Relaxed structures from a DFT study of these cases:
- C on O's site with added H near the interface of amorphous HfO2 on amorphous InGaZnO4
- C on O's site near the interface of amorphous HfO2 on amorphous InGaZnO4

They can include metastable forms and reference structures, such as a clean host or a free molecule. Learned potentials proposed many of the starting structures, and made any amorphous part.

A periodic cell (CGa20HHf40In20O159Zn20, charge +4, net moment 1 μB), relaxed in r2SCAN:
261
Lattice="11 0 0 0 11 0 0 0 26.3517" pbc="T T T"
O 7.798 1.008 0.061
O 5.977 8.376 0.142
In 1.697 9.335 0.224
O 5.151 0.071 0.449
O 4.303 5.703 0.471
Ga 0.896 4.379 0.724
O 3.369 8.231 0.739
In 9.426 2.192 0.832
O 10.397 5.643 0.917
Zn 5.227 2.013 0.994
O 0.174 8.011 1.123
Zn 6.963 7.55 1.644
O 7.591 9.753 1.569
O 7.154 5.454 1.725
In 4.806 9.569 1.82
O 0.725 10.337 1.846
In 1.884 1.073 1.882
In 9.678 9.589 1.857
O 1.893 5.467 1.952
Zn 7.239 0.59 2.069
O 0.917 2.964 2.063
O 3.677 2.155 2.209
Ga 8.987 5.531 2.243
O 6.652 2.447 2.308
O 8.771 7.461 2.356
In 3.591 6.674 2.465
Ga 0.613 6.798 2.451
O 9.232 0.898 2.634
O 9.256 3.685 2.595
O 3.178 10.459 2.831
Zn 2.886 3.764 2.901
Zn 6.14 4.198 2.87
O 5.348 7.78 2.864
O 1.898 7.845 3.246
O 5.82 10.885 3.402
O 4.472 4.843 3.476
Ga 1.574 9.665 3.568
Zn 4.196 0.954 3.716
O 10.452 5.946 3.662
Zn 8.168 2.485 3.774
In 0.092 3.881 3.807
O 10.328 9.322 3.937
O 1.214 0.665 4.092
In 9.126 7.618 4.542
In 10.189 0.404 4.571
O 7.642 6.004 4.638
O 1.978 4.017 4.661
In 5.818 7.166 4.824
Ga 6.828 10.362 4.809
O 3.694 6.75 4.95
O 6.812 3.252 5.003
O 7.292 8.654 5.05
O 8.176 0.629 5.224
O 10.134 2.666 5.173
O 3.757 1.792 5.424
O 2.126 9.508 5.424
In 3.663 4.699 5.606
Ga 7.255 4.766 5.937
Zn 5.527 2.111 5.953
Ga 2.961 8.002 6.024
In 2.025 0.639 6.063
O 5.965 0.061 6.321
O 5.569 5.465 6.398
O 9.869 7.554 6.535
O 10.956 10.749 6.501
O 4.715 8.396 6.747
Zn 0.366 8.828 6.752
Ga 10.613 3.091 6.894
Ga 7.825 0.922 7.04
O 1.793 7.467 7.315
O 0.104 4.777 7.445
O 8.393 4.804 7.393
Ga 4.817 10.109 7.383
O 1.006 1.949 7.519
O 6.575 2.222 7.645
Ga 9.76 6.081 7.581
O 9.243 2.128 7.772
O 3.251 4.375 7.821
Zn 5.426 6.858 7.78
O 3.145 10.797 7.76
Zn 1.745 5.717 8.099
O 8.497 10.619 8.158
In 10.475 0.446 8.451
Zn 2.223 2.858 8.634
O 7.189 7.128 8.562
In 7.873 3.36 8.937
O 0.602 9.566 8.866
O 5.754 10.43 8.968
Zn 5.609 1.377 9.144
In 7.816 8.969 9.093
Ga 2.369 10.016 9.263
O 4.542 6.295 9.429
O 10.205 6.701 9.355
O 4.072 2.441 9.505
Ga 4.393 4.388 9.491
O 3.681 8.818 9.818
O 6.248 4.374 9.976
O 2.032 5.811 10.057
Ga 10.939 8.319 10.1
O 10.121 0.981 10.447
O 7.002 1.755 10.43
O 1.462 2.953 10.476
In 6.435 6.5 10.517
O 2.275 0.179 10.649
O 9.007 3.885 10.594
Ga 3.131 7.197 10.586
O 9.315 9.054 10.628
Ga 5.157 9.666 10.55
Ga 9.62 5.626 10.763
O 6.607 8.62 10.866
O 1.446 8.167 11.164
In 3.11 1.955 11.33
In 8.367 0.501 11.383
O 3.681 4.194 11.448
Ga 1.674 4.552 11.373
Zn 0.582 0.36 11.544
O 8.215 6.394 11.622
Zn 6.853 3.242 11.757
O 10.961 5.105 11.9
O 4.525 6.958 11.981
C 5.019 10.642 12.266
In 9.927 3.126 12.409
H 5.256 0.691 12.534
In 8.694 8.498 12.657
O 10.977 9.895 12.671
Ga 4.437 5.258 12.75
O 8.132 2.09 12.885
O 6.116 4.486 13.02
Ga 0.993 8.364 13.026
O 0.252 1.677 13.089
O 7.889 10.466 13.079
O 4.641 9.911 13.19
O 3.065 1.17 13.276
O 1.683 4.077 13.303
O 10.403 7.39 13.353
O 1.967 6.763 13.473
Zn 5.482 7.996 13.512
Zn 7.753 5.721 13.593
O 7.257 7.58 13.775
O 9.454 4.54 13.927
Hf 0.243 5.657 14.081
Zn 10.753 10.981 14.165
Hf 1.856 2.418 14.332
Zn 3.025 10.541 14.515
O 4.175 5.512 14.553
Hf 7.724 0.954 14.742
O 1.881 8.948 14.697
O 5.975 2.282 15.091
O 4.652 8.162 15.234
Hf 2.925 7.107 15.27
O 9.372 0.064 15.442
Hf 5.504 4.209 15.381
O 7.214 5.17 15.485
O 1.094 0.325 15.598
O 3.347 2.851 15.728
O 8.797 2.449 15.76
O 0.591 2.856 15.772
O 1.646 5.53 15.817
O 10.192 6.039 15.819
O 6.454 10.868 15.868
Hf 9.004 4.422 16.15
O 3.903 10.652 16.193
Hf 4.813 1.345 16.557
Hf 10.392 1.416 16.747
Hf 5.644 9.159 16.747
Hf 1.073 9.635 16.846
O 7.311 8.08 16.992
O 2.178 7.805 17.075
O 10.607 8.194 17.187
O 5.369 4.355 17.331
Hf 1.909 3.442 17.364
Hf 0.488 6.347 17.415
O 10.761 4.223 17.544
O 10.484 10.633 17.838
O 8.169 4.755 17.924
O 4.868 7.449 17.858
O 5.954 1.533 18.123
O 3.503 2.318 18.22
Hf 6.588 6.21 18.165
Hf 8.874 8.751 18.181
O 1.05 1.887 18.273
O 2.237 10.209 18.29
O 9.317 1.982 18.352
O 2.016 5.165 18.519
O 5.092 9.921 18.613
O 7.915 10.435 18.649
Hf 3.465 8.506 19.053
Hf 5.215 3.281 19.191
Hf 9.738 3.83 19.296
O 10.502 6.073 19.277
O 7.985 7.226 19.253
Hf 2.531 0.838 19.603
Hf 9.553 0.432 19.674
O 5.718 5.384 19.727
O 1.592 7.784 19.705
Hf 6.256 0.23 19.826
O 9.895 8.889 19.994
O 6.803 2.606 20.237
O 4.514 1.289 20.356
Hf 1.303 5.771 20.372
O 0.448 0.198 20.544
O 8.546 4.825 20.53
O 0.388 3.992 20.637
O 2.931 9.974 20.606
O 4.2 7.645 20.709
O 9.623 2.234 20.787
O 4.083 3.851 20.764
Hf 9.181 6.718 20.91
O 8.033 0.198 21.006
Hf 0.698 9.149 21.054
O 2.209 1.991 21.283
O 5.925 9.91 21.503
Hf 4.592 5.736 21.591
O 0.083 6.983 21.745
Hf 7.512 3.599 21.814
Hf 0.331 2.22 21.854
O 7.856 7.804 21.942
O 2.475 5.937 21.979
Hf 4.068 2.324 22.27
O 6.407 5.223 22.346
Hf 4.094 9.239 22.27
Hf 7.83 9.782 22.449
O 2.004 8.681 22.59
O 10.038 9.561 22.562
O 3.95 0.235 22.836
O 6.089 2.435 22.887
O 8.841 5.56 22.894
O 4.064 4.287 23.159
O 5.022 7.381 23.166
O 8.653 2.859 23.314
O 0.578 0.815 23.443
O 0.35 3.397 23.506
Hf 1.461 6.955 23.455
Hf 7.172 6.721 23.596
O 8.469 0.085 24.035
O 7.194 8.735 24.162
O 3.226 2.157 24.273
Hf 9.666 4.383 24.355
Hf 10.361 10.422 24.378
O 6.073 0.252 24.526
O 3.847 9.289 24.545
Hf 7.226 1.96 24.582
O 0.003 6.034 24.585
O 2.873 6.329 24.739
Hf 4.08 0.274 24.863
O 0.561 8.627 24.891
Hf 1.155 2.076 25
O 5.733 5.776 25.03
Hf 3.984 4.257 25.093
O 8.395 6.33 25.319
Hf 4.46 7.46 25.328
O 5.527 2.991 25.684
O 8.234 3.546 25.676
Hf 7.21 10.002 25.811
O 10.729 0.835 25.908
Hf 10.101 7.284 25.882
O 9.252 9.249 25.924
O 10.748 3.367 25.966
O 2.251 3.696 26.002
O 2.333 0.42 26.105
Zn 6.977 4.887 26.249

A periodic cell (CGa20HHf40In20O159Zn20, net moment 1 μB), relaxed in r2SCAN:
261
Lattice="11 0 0 0 11 0 0 0 26.3517" pbc="T T T"
O 7.877 1.04 0.043
O 6.057 8.396 0.104
In 1.734 9.311 0.232
O 4.39 5.704 0.425
O 5.187 0.084 0.451
Ga 0.878 4.341 0.722
O 3.444 8.257 0.662
In 9.528 2.175 0.876
O 10.384 5.601 0.88
Zn 5.233 2.027 0.987
O 0.225 7.961 1.117
O 7.636 9.779 1.527
Zn 6.988 7.506 1.599
O 7.193 5.436 1.692
In 4.848 9.559 1.805
O 0.748 10.296 1.84
In 1.883 1.045 1.893
In 9.704 9.563 1.855
Zn 7.269 0.602 2.04
O 0.767 2.85 1.988
O 1.853 5.367 1.99
O 3.663 2.15 2.185
Ga 9.008 5.523 2.233
In 3.657 6.586 2.208
O 6.644 2.433 2.313
O 8.8 7.467 2.301
Ga 0.67 6.776 2.476
O 9.266 0.872 2.631
O 9.248 3.676 2.634
O 5.368 7.749 2.79
O 3.207 10.437 2.811
Zn 2.958 3.767 2.908
Zn 6.207 4.209 2.903
O 2.006 7.827 3.135
O 5.85 10.866 3.369
O 4.518 4.875 3.454
O 10.473 5.943 3.645
Ga 1.627 9.616 3.574
Zn 4.22 0.924 3.696
Zn 8.172 2.445 3.797
In 0.114 3.854 3.801
O 10.348 9.299 3.924
O 1.248 0.617 4.082
O 7.684 5.998 4.536
In 9.138 7.611 4.522
In 10.216 0.389 4.577
O 2.006 3.984 4.601
In 5.801 7.172 4.758
Ga 6.86 10.381 4.796
O 6.807 3.289 4.966
O 3.684 6.785 4.962
O 7.301 8.657 4.99
O 8.188 0.682 5.192
O 10.223 2.627 5.207
O 3.752 1.728 5.38
O 2.075 9.427 5.441
In 3.672 4.766 5.574
Zn 5.478 2.181 5.944
Ga 7.296 4.804 5.885
In 2.018 0.653 6.085
Ga 2.992 7.981 6.115
O 5.991 0.108 6.277
O 5.657 5.57 6.322
O 9.911 7.541 6.496
O 10.975 10.765 6.493
O 4.763 8.441 6.72
Zn 0.403 8.812 6.752
Ga 7.791 0.988 7.034
Ga 10.65 3.058 6.953
O 0.099 4.774 7.407
O 8.374 4.846 7.383
O 1.834 7.428 7.416
Ga 4.858 10.152 7.353
O 1.019 1.935 7.645
O 6.512 2.286 7.617
O 3.305 4.487 7.625
Ga 9.771 6.087 7.573
Zn 5.544 6.915 7.735
O 3.152 10.748 7.691
O 9.205 2.161 7.784
Zn 1.755 5.6 8.088
O 8.48 10.609 8.053
In 10.437 0.404 8.454
O 7.248 7.163 8.623
O 0.611 9.523 8.812
In 7.794 3.443 8.944
O 5.752 10.519 8.933
Zn 5.467 1.505 9.139
In 7.753 9.056 9.131
Zn 2.037 2.209 9.233
Ga 2.377 9.996 9.228
Ga 4.176 4.516 9.319
O 4.548 6.428 9.322
O 10.305 6.643 9.323
O 3.962 2.621 9.595
O 3.659 8.878 9.94
O 6.092 4.446 10.038
Ga 10.965 8.295 10.049
O 2.421 5.375 10.146
O 2.198 0.428 10.303
O 6.975 1.881 10.317
O 10.128 0.957 10.421
O 9.012 3.933 10.579
In 6.377 6.551 10.553
Ga 3.167 7.13 10.557
O 9.342 9 10.565
Ga 5.128 9.845 10.58
Ga 9.66 5.657 10.763
O 6.548 8.696 10.907
O 1.446 2.688 11.031
O 1.444 7.925 11.096
In 8.322 0.649 11.309
Zn 0.699 0.667 11.621
O 8.225 6.419 11.611
In 3.521 1.755 11.677
Zn 6.643 3.333 11.725
Ga 1.731 4.363 11.686
O 0.006 5.171 11.913
O 4.532 6.905 11.968
C 4.965 0.084 12.055
O 3.557 3.951 12.15
H 5.939 0.504 12.331
In 9.756 3.247 12.482
In 8.639 8.447 12.517
O 0.242 9.969 12.569
O 7.843 2.167 12.861
Ga 4.448 5.319 12.912
Ga 1.031 8.361 12.983
O 4.565 10.108 13.042
O 8.144 10.504 13.002
O 10.688 1.603 13.239
O 6.176 4.601 13.151
O 2.415 0.98 13.319
O 10.395 7.482 13.366
Zn 5.511 8.435 13.399
O 2.005 6.737 13.482
O 1.217 3.959 13.622
Zn 7.736 5.852 13.727
O 7.182 7.687 13.743
Zn 10.186 10.752 13.926
O 9.359 4.639 14.002
Hf 0.223 5.731 14.143
Zn 3.116 10.431 14.284
Hf 1.35 2.162 14.494
Hf 7.378 0.997 14.631
O 1.853 8.917 14.729
O 4.242 5.549 14.752
O 5.609 2.284 15.043
O 4.668 8.304 15.191
Hf 2.98 7.165 15.287
Hf 5.664 4.263 15.388
O 8.909 10.902 15.408
O 0.622 0.342 15.558
O 8.365 2.39 15.714
O 7.32 5.266 15.693
O 6.064 10.877 15.748
O 1.63 5.682 15.844
O 2.823 2.618 15.861
O 10.998 2.83 15.927
O 10.183 6.037 15.918
Hf 9.175 4.29 16.203
O 3.33 10.76 16.178
Hf 4.506 1.31 16.546
Hf 9.945 1.172 16.58
Hf 5.772 9.068 16.738
Hf 1.245 9.767 16.761
O 7.465 8.113 16.91
O 2.36 7.896 17.133
O 10.762 8.281 17.138
O 5.358 4.258 17.316
Hf 1.75 3.376 17.503
Hf 0.577 6.437 17.458
O 10.872 4.363 17.656
O 5.023 7.407 17.817
O 10.441 10.626 17.839
O 5.831 1.483 18.049
O 8.284 4.64 17.959
Hf 6.721 6.127 18.11
Hf 8.996 8.785 18.139
O 9.303 2.015 18.308
O 3.45 2.305 18.282
O 2.174 10.266 18.402
O 5.087 9.915 18.526
O 2.1 5.167 18.561
O 7.941 10.444 18.582
O 1.004 2.001 18.67
Hf 3.514 8.516 19.012
Hf 5.208 3.236 19.158
O 8.085 7.199 19.17
Hf 9.811 3.813 19.311
O 10.566 6.134 19.321
Hf 9.634 0.459 19.656
Hf 2.538 0.861 19.696
O 5.81 5.317 19.66
O 1.637 7.781 19.685
Hf 6.287 0.258 19.761
O 9.948 8.922 19.976
O 6.829 2.517 20.167
O 4.541 1.282 20.378
Hf 1.371 5.782 20.386
O 8.604 4.804 20.53
O 0.475 0.189 20.623
O 4.252 7.601 20.634
O 2.989 9.938 20.618
O 0.412 4.046 20.723
O 9.653 2.243 20.777
O 4.15 3.842 20.787
O 8.088 0.192 20.945
Hf 9.242 6.712 20.9
Hf 0.763 9.136 21.042
O 2.252 2.008 21.39
O 5.971 9.923 21.441
Hf 4.667 5.73 21.58
Hf 7.544 3.537 21.74
O 0.146 7.028 21.752
O 7.884 7.831 21.849
Hf 0.36 2.251 21.878
O 2.544 5.946 21.986
Hf 4.118 2.342 22.32
O 6.506 5.202 22.263
Hf 4.167 9.229 22.251
Hf 7.887 9.78 22.398
O 2.063 8.696 22.593
O 10.067 9.548 22.562
O 4.018 0.226 22.835
O 6.153 2.425 22.869
O 8.951 5.638 22.856
O 5.078 7.381 23.076
O 4.144 4.295 23.205
O 8.701 2.898 23.279
O 0.597 0.819 23.445
O 0.398 3.405 23.519
Hf 1.523 6.972 23.456
Hf 7.246 6.714 23.551
O 8.512 0.104 24.009
O 7.249 8.751 24.113
O 3.257 2.122 24.29
Hf 9.679 4.429 24.36
Hf 10.395 10.417 24.371
O 6.118 0.298 24.547
O 3.956 9.262 24.502
Hf 7.291 1.997 24.584
O 0.09 6.023 24.597
O 2.947 6.341 24.7
Hf 4.119 0.239 24.862
O 5.894 5.831 24.873
O 0.611 8.626 24.881
Hf 1.195 2.065 24.997
Hf 3.998 4.345 25.172
O 8.488 6.334 25.257
Hf 4.582 7.413 25.309
O 8.236 3.599 25.637
O 5.567 3.053 25.708
Hf 7.267 10.018 25.781
O 10.786 0.809 25.912
O 10.747 3.347 25.921
Hf 10.153 7.272 25.87
O 9.299 9.245 25.899
O 2.259 3.688 26.005
O 2.375 0.382 26.1
Zn 6.852 4.839 26.248

A periodic cell (CGa20HHf40In20O159Zn20, charge +4, net moment 1 μB), relaxed in r2SCAN:
261
Lattice="11 0 0 0 11 0 0 0 26.3517" pbc="T T T"
O 7.811 0.968 0.126
O 6.02 8.37 0.129
In 1.689 9.286 0.212
O 4.365 5.685 0.422
O 5.16 0.07 0.461
O 3.406 8.246 0.65
Ga 0.852 4.325 0.712
In 9.485 2.178 0.88
O 10.341 5.575 0.88
Zn 5.159 2.023 0.967
O 0.184 7.94 1.118
Zn 6.932 7.441 1.583
O 7.568 9.784 1.582
O 7.148 5.399 1.704
In 4.797 9.538 1.792
In 9.691 9.54 1.839
In 1.852 1.039 1.869
O 0.741 10.272 1.858
Zn 7.193 0.596 2.025
O 0.724 2.833 1.983
O 1.816 5.349 1.993
O 3.624 2.154 2.185
Ga 8.973 5.507 2.235
In 3.621 6.58 2.17
O 6.597 2.395 2.314
O 8.735 7.467 2.268
Ga 0.647 6.77 2.477
O 9.18 0.855 2.649
O 9.209 3.663 2.636
O 5.334 7.739 2.773
O 3.21 10.451 2.834
Zn 2.92 3.771 2.895
Zn 6.187 4.18 2.936
O 1.994 7.81 3.133
O 5.879 10.894 3.393
O 4.494 4.877 3.472
O 10.426 5.951 3.63
Ga 1.641 9.604 3.555
Zn 4.225 0.95 3.676
Zn 8.189 2.436 3.836
In 0.089 3.853 3.778
O 10.281 9.285 3.916
O 1.202 0.629 4.068
O 7.673 5.986 4.513
In 9.104 7.607 4.524
In 10.183 0.358 4.569
O 1.974 3.985 4.598
In 5.794 7.155 4.719
Ga 6.836 10.377 4.857
O 6.788 3.296 4.956
O 3.697 6.854 4.993
O 7.261 8.646 5.017
O 10.158 2.647 5.185
O 8.181 0.658 5.253
O 3.773 1.729 5.374
O 2.049 9.45 5.424
In 3.641 4.826 5.522
Ga 7.288 4.812 5.883
In 2.003 0.668 6.024
Zn 5.481 2.188 5.962
Ga 3.007 8.051 6.148
O 5.668 5.604 6.327
O 6.013 0.11 6.38
O 9.878 7.555 6.505
O 10.923 10.749 6.502
Zn 0.378 8.816 6.722
O 4.746 8.516 6.807
Ga 10.618 3.094 6.912
Ga 7.787 0.996 7.074
O 0.072 4.793 7.424
O 8.374 4.86 7.375
O 1.807 7.496 7.416
O 3.293 4.558 7.545
Ga 4.833 10.216 7.453
O 0.993 1.951 7.559
O 6.549 2.335 7.625
Ga 9.75 6.116 7.595
O 3.102 10.796 7.641
Zn 5.628 6.996 7.695
O 9.215 2.177 7.801
Zn 1.731 5.651 8.025
O 8.408 10.693 8.245
In 10.428 0.43 8.441
O 7.307 7.202 8.645
O 0.573 9.565 8.869
In 7.843 3.478 8.957
Zn 2.051 2.289 9.069
O 5.559 10.662 9.123
Zn 5.556 1.603 9.164
Ga 4.253 4.621 9.173
Ga 2.342 10.045 9.159
O 4.617 6.488 9.284
In 7.849 9.039 9.25
O 4 2.73 9.383
O 10.265 6.673 9.356
O 3.588 8.873 9.827
O 6.151 4.478 9.939
O 2.433 5.444 9.999
Ga 10.994 8.29 10.097
O 2.309 0.495 10.246
O 10.196 0.987 10.434
O 6.999 1.909 10.43
In 6.416 6.546 10.546
Ga 3.173 7.144 10.467
Ga 5.008 9.728 10.62
O 8.991 3.945 10.666
O 9.406 9.046 10.69
Ga 9.671 5.665 10.813
O 1.588 2.798 10.9
O 6.523 8.756 10.925
O 1.472 7.849 11.098
In 8.401 0.665 11.353
In 3.608 2.104 11.364
Zn 0.798 0.545 11.485
Ga 1.808 4.492 11.568
O 8.25 6.479 11.628
Zn 6.912 3.406 11.786
O 0.081 5.161 11.884
O 4.584 7.024 11.901
O 3.641 4.178 11.995
O 4.566 10.304 12.32
In 10.038 3.185 12.486
O 0.533 9.933 12.602
In 8.771 8.492 12.678
C 4.314 0.608 12.773
O 8.159 2.181 12.887
Ga 4.453 5.487 12.932
Ga 1.177 8.262 13.013
O 8.135 10.519 13.032
O 0.173 1.559 13.13
O 6.194 4.661 13.083
Zn 5.565 8.405 13.268
H 5.158 0.952 13.375
O 10.511 7.439 13.354
O 1.428 3.924 13.519
O 2.157 6.715 13.54
O 3.133 0.632 13.571
Zn 7.806 5.855 13.647
O 7.233 7.707 13.775
O 9.486 4.618 13.94
Hf 0.396 5.673 14.136
Zn 10.732 10.782 14.066
Hf 1.752 2.149 14.422
Hf 7.769 0.941 14.678
Zn 3.155 10.094 14.748
O 4.339 5.645 14.764
O 4.516 8.573 14.861
O 6.003 2.293 15.023
O 1.744 8.764 14.973
Hf 5.694 4.246 15.318
O 9.409 0.014 15.395
O 1.042 0.307 15.616
O 7.342 5.276 15.606
Hf 3.094 7.138 15.604
O 8.799 2.413 15.747
O 3.242 2.75 15.707
O 6.468 10.833 15.724
O 0.529 2.833 15.787
O 10.272 6.032 15.822
O 1.728 5.555 15.911
Hf 9.145 4.372 16.114
O 3.955 10.696 16.388
Hf 4.801 1.431 16.528
Hf 10.372 1.355 16.739
Hf 5.603 9.208 16.689
Hf 0.939 9.585 16.872
O 7.185 7.993 17.074
O 10.475 8.148 17.226
Hf 1.906 3.449 17.349
O 5.449 4.181 17.253
O 4.472 7.505 17.266
O 2.017 7.788 17.282
Hf 0.461 6.341 17.475
O 10.794 4.222 17.554
O 8.264 4.686 17.91
O 10.409 10.609 17.858
Hf 6.772 6.052 18.041
O 5.914 1.446 18.11
O 3.494 2.351 18.22
Hf 8.801 8.713 18.236
O 1.044 1.885 18.269
O 2.161 10.202 18.276
O 9.32 1.96 18.358
O 2.025 5.147 18.565
O 5.129 9.728 18.638
O 7.86 10.422 18.646
Hf 3.354 8.503 18.984
Hf 5.211 3.245 19.18
O 8.021 7.109 19.238
Hf 9.788 3.775 19.313
O 10.503 6.026 19.322
O 5.688 5.369 19.544
Hf 2.507 0.836 19.587
Hf 9.514 0.405 19.688
Hf 6.215 0.157 19.826
O 1.525 7.778 19.778
O 9.842 8.927 20.007
O 6.783 2.551 20.226
O 4.489 1.25 20.333
Hf 1.314 5.748 20.401
O 8.539 4.746 20.491
O 0.419 0.195 20.55
O 4.16 7.577 20.577
O 2.907 9.95 20.569
O 0.399 3.957 20.661
O 9.595 2.211 20.817
O 4.111 3.833 20.767
Hf 9.183 6.623 20.941
O 7.992 0.176 21.016
Hf 0.661 9.145 21.078
O 2.208 1.968 21.286
Hf 4.596 5.73 21.549
O 5.914 9.85 21.489
Hf 7.531 3.526 21.789
O 0.063 6.953 21.782
Hf 0.327 2.183 21.864
O 7.871 7.784 21.893
O 2.485 5.92 21.996
O 6.436 5.196 22.205
Hf 4.081 9.197 22.225
Hf 4.057 2.321 22.285
Hf 7.831 9.734 22.439
O 1.988 8.676 22.59
O 10.014 9.545 22.58
O 3.957 0.199 22.81
O 8.855 5.504 22.841
O 6.093 2.413 22.901
O 5.003 7.348 23.054
O 4.08 4.268 23.182
O 0.561 0.768 23.447
O 8.637 2.832 23.352
O 0.343 3.357 23.503
Hf 7.178 6.655 23.541
Hf 1.46 6.942 23.457
O 8.444 0.039 24.08
O 7.17 8.689 24.137
O 3.196 2.096 24.259
Hf 9.631 4.37 24.39
Hf 10.351 10.394 24.401
O 6.059 0.259 24.549
O 3.899 9.236 24.489
Hf 7.196 1.977 24.6
O 0.026 5.99 24.594
O 2.897 6.319 24.711
Hf 4.057 0.215 24.83
O 5.83 5.784 24.858
O 0.537 8.6 24.89
Hf 1.152 2.048 24.983
Hf 3.949 4.327 25.143
O 8.434 6.269 25.247
Hf 4.53 7.392 25.285
O 5.521 3.026 25.698
O 8.2 3.524 25.716
Hf 7.205 9.978 25.765
O 10.732 0.794 25.93
O 10.722 3.329 25.921
Hf 10.092 7.227 25.879
O 2.23 3.656 26.006
O 9.233 9.211 25.958
O 2.334 0.358 26.098
Zn 6.807 4.81 26.244
